Computed values

an interstitial O2 molecule in amorphous InGaZnO4 (cooled at 270 K/ps), at a site beside a void where it rests at charge 0 as a triplet O2 molecule, with O bonded to In at 2.57 Å, and O bonded to no metal; r²SCAN (remark: a learned potential made the glass; not checked against measurements, and a related check on crystals missed; one site in one model); Ec − ε(-2/0) 0.35 eV; Ec − ε(-1/0) 0.53 eV; Ec − ε(-2/-1) 0.18 eV
indium gallium oxide (amorphous, 1 In per 1 Ga), O atom (neighbours Ga at 1.88 Å (which has 4 O), Ga at 1.90 Å (4 O), In at 2.09 Å (5 O); 2.52 Å from the defect) at interstitial H (charge -1; as H on metal; nearest metals Ga at 1.6 Å, In at 1.9 Å, Ga at 2.7 Å, In at 2.9 Å and Ga at 3.0 Å); r²SCAN (remark: not checked against measurements; a learned potential made the glass; usually not the lowest form at this charge; without the cell's charged background, about 0.2 eV higher per unit of positive charge; with the core hole its sign may differ); initial-state oxygen 1s core-electron binding energy minus its mean value in the film without defects 0.18 eV; O 1s BE shift (initial state only, same atom, defective minus pristine) -0.28 eV
unimolecular decomposition SiClBr2I⁻ → Cl + SiBr2I⁻ in vacuum; ωB97M-V//ωB97X-D3(BJ) (remark: not checked against measurements); 0 K dissociation energy 2.62 eV
reduced-density amorphous SiO2, one N2 molecule, most favorable site in one cell, center to nearest glass atom 3.26 Å before insertion, shortest contact after insertion 3.26 Å for N–O; r²SCAN+rVV10 (remark: not checked against measurements; the glass is a bond-switching model); energy of solution from the gas phase (negative if energetically favourable) -0.27 eV; E_sol(with ZPE) − E_sol(without ZPE) 0.02 eV